Formula	Symmetry	Case	Theory	Remark	Formation energy [eV]
Ca3Mg7Zn2	C2/m	neutral H interstitial, 36-atom cell, from the pure elements	DFT-LDA	doubtful: it includes the strain energy of another functional's geometry	-0.53
SrAu₄Sb	F4̄3m, No. 216	neutral Sr vacancy, 24-atom cell, chemical potentials of the pure elements	DFT (PBEsol)	-	3.38
ordered Hf₀.₂₅Zr₀.₇₅TiN	Pm, No. 6	neutral N vacancy (next to 5 Ti and 1 Zr), 24-atom cell, chemical potentials of the pure elements	HSE06 hybrid DFT	doubtful: it includes the strain energy of another functional's geometry	4.03
Zr2RuGa8	P4/mmm	neutral Ru vacancy, 44-atom cell, from the pure elements	HSE06 hybrid DFT	doubtful: it includes the strain energy of another functional's geometry	1.68
Sc₇Hf₂	P3̄1m, No. 162	neutral Sc vacancy (next to 6 Hf and 6 Sc), 27-atom supercell, Sc-rich conditions	rev-vdW-DF2	doubtful: it includes the strain energy of another functional's geometry	2.29
γ-brass Cu₉Al₄	-	neutral Al vacancy (11-fold site), 52-atom supercell, Al-rich conditions	DFT-LDA	doubtful	2.91
RuPd₅GeSi₂	Amm2, No. 38	neutral Ge on the Pd site (site 3 of 3), 36-atom cell, chemical potentials of the pure elements	DFT-LDA	doubtful: it includes the strain energy of another functional's geometry	0.26
Sc₂NS	P6₃/mmc, No. 194	neutral N vacancy, 32-atom cell, chemical potentials of the pure elements	PET-OMat-S (machine-learned potential)	-	4.49
Mg₄Pt₂PdAu	R3̄m, No. 166	neutral Au on the Pt site, 32-atom cell, chemical potentials of the pure elements	rev-vdW-DF2	doubtful: it includes the strain energy of another functional's geometry	0.49
VPt14Ni	P4/mmm	neutral Pt vacancy (site 5 of 5), 32-atom cell, from the pure elements	r2SCAN meta-GGA	doubtful	1.06
HfZrTaS₆	P312, No. 149	neutral O interstitial, 27-atom cell, chemical potentials of the pure elements	MS-B86bl	doubtful: it includes the strain energy of another functional's geometry	-1.14
Ti₅NbRu₆	Immm, No. 71	neutral N interstitial, 24-atom cell, chemical potentials of the pure elements	r2SCAN meta-GGA	-	-0.39
ordered Hf₀.₅Zr₀.₅SnS₄	I4̄m2, No. 119	neutral Sn vacancy (site 1 of 2), 24-atom cell, chemical potentials of the pure elements	PET-OMat-S+D3(BJ) (machine-learned potential)	-	3.53
InGa₆P₂As₅	Imm2, No. 44	neutral Cu interstitial, 28-atom cell, chemical potentials of the pure elements	SevenNet-l3i5+D3(BJ) (machine-learned potential)	-	1.21
YSc₃Al₄N₈	Cm, No. 8	neutral Sc vacancy (site 2 of 3), 64-atom cell, chemical potentials of the pure elements	r2SCAN meta-GGA	-	8.93
Ti₃NbC₂N₂	Cmmm, No. 65	neutral Ti vacancy (next to 2 C and 4 N), 32-atom cell, chemical potentials of the pure elements	r2SCAN meta-GGA	-	4.03
SrNiGe3	I4mm	neutral Ge vacancy (6-fold site), 25-atom cell, from the pure elements	MACE-MPA-0 (machine-learned potential)	-	1.10
Mg₃CdZn₂S₆	Cm, No. 8	neutral Mg vacancy (site 2 of 3), 36-atom cell, chemical potentials of the pure elements	MACE-MPA-0 (machine-learned potential)	-	4.88
Sc₆InGa₅	Immm, No. 71	neutral Sc on the Ga site (site 2 of 3), 24-atom cell, chemical potentials of the pure elements	PET-OMat-S (machine-learned potential)	-	0.62
MnB2GeO6	R-3	neutral Mn vacancy, 40-atom cell, from the pure elements	r2SCAN+rVV10	-	5.57
vacancy-ordered double perovskite Rb₂ZrCl₆	Fm3̄m, No. 225	neutral Zr vacancy, 36-atom cell, chemical potentials of the pure elements	WC	doubtful: it includes the strain energy of another functional's geometry	13.87
Pb₄Sn₃S₄Se₃	Cm, No. 8	neutral Se vacancy (site 2 of 3), 42-atom cell, chemical potentials of the pure elements	DFT-LDA	doubtful: it includes the strain energy of another functional's geometry	2.51
ordered Cd₀.₅Hg₀.₂₅Zn₀.₂₅Te	Pmm2, No. 25	neutral Cd vacancy, 32-atom cell, chemical potentials of the pure elements	r2SCAN+SOC	doubtful: it includes the strain energy of another functional's geometry	2.22
YScInN₃	C2, No. 5	neutral Sc on the Y site (site 2 of 2), 48-atom cell, chemical potentials of the pure elements	r2SCAN+D3(BJ)-ATM+SOC	doubtful: it includes the strain energy of another functional's geometry	-0.28
ordered Cd₀.₁₂₅Zn₀.₈₇₅Se₀.₂₅Te₀.₇₅	Pmm2, No. 25	neutral Cu interstitial, 32-atom cell, chemical potentials of the pure elements	DFT (PBEsol)	-	2.06
Ti₂PtSi₂	P4/mbm, No. 127	neutral Ti vacancy, 30-atom cell, chemical potentials of the pure elements	DFT (PBEsol)	-	2.51
CdFe2O4	I41/amd	neutral O vacancy, 28-atom cell, from the pure elements	MS1	-	3.28
BiTaO₄	Pnc2, No. 30	neutral Bi on the Ta site, 24-atom cell, chemical potentials of the pure elements	DFT-LDA	doubtful: it includes the strain energy of another functional's geometry	7.11
In₅GaP₄Sb₂	C222, No. 21	neutral In vacancy (site 3 of 3), 24-atom cell, chemical potentials of the pure elements	optB88-vdW	doubtful: it includes the strain energy of another functional's geometry	2.69
Zr2PtGa2	P4/mbm	neutral H interstitial, 30-atom cell, from the pure elements	r2SCAN+D3(BJ)+SOC	-	-0.39
B₄N₃P	Amm2, No. 38	neutral B vacancy (next to 2 N), 64-atom cell, chemical potentials of the pure elements	HSE06 hybrid DFT	doubtful: it includes the strain energy of another functional's geometry	0.01
PdAu6Cu	P4/mmm	neutral O interstitial, 32-atom cell, from the pure elements	DFT (PBEsol)	-	1.30